First-principles data

Compound  Symmetry  System  Method  Remark  Result
RhB  P63/mmc  -  PBEsol  not checked against measurements  ħ²ω_p² (Drude, E ∥ a) 20.6 eV²; cc component of the squared intraband plasma frequency, (ħω_p,cc)² 28.2 eV²
ScNi  No. 221  -  PBEsol  not checked against measurements  squared Drude plasma energy 41.9 eV²
Heusler Cu2HfAl  -  -  r2SCAN  not checked against measurements  squared Drude plasma energy 34.0 eV²
ZrAu3  No. 59  with the a axis shorter than b  RPBE  not checked against measurements  ħ²ω_p² (Drude, E ∥ a) 14.6 eV²; b-axis Drude plasma energy squared 26.4 eV²; cc component of the squared intraband plasma frequency, (ħω_p,cc)² 11.7 eV²
Li2RhAl  F-43m  -  r2SCAN  not checked against measurements  squared Drude plasma energy 45.1 eV²
AuCu3-type YIn3  No. 221  -  r2SCAN  not checked against measurements  squared Drude plasma energy 43.0 eV²
C11b WSi2  -  -  RPBE  not checked against measurements  ħ²ω_p² (Drude, E ∥ a) 6.55 eV²; cc component of the squared intraband plasma frequency, (ħω_p,cc)² 8.49 eV²
NbRh3  No. 194  -  PBEsol  not checked against measurements  ħ²ω_p² (Drude, E ∥ a) 27.4 eV²; cc component of the squared intraband plasma frequency, (ħω_p,cc)² 31.7 eV²
PdBi  No. 194  -  RPBE  not checked against measurements  ħ²ω_p² (Drude, E ∥ a) 47.2 eV²; cc component of the squared intraband plasma frequency, (ħω_p,cc)² 38.2 eV²
NaCl-type LuS  -  -  PBEsol  not checked against measurements  squared Drude plasma energy 55.2 eV²
YNi4B  P6/mmm  -  r2SCAN  not checked against measurements  ħ²ω_p² (Drude, E ∥ a) 8.00 eV²; cc component of the squared intraband plasma frequency, (ħω_p,cc)² 23.8 eV²
L21 Ni2ZrAl  -  -  RPBE  not checked against measurements; the lattice has imaginary phonons at 295 K in one or more functionals  squared Drude plasma energy 18.9 eV²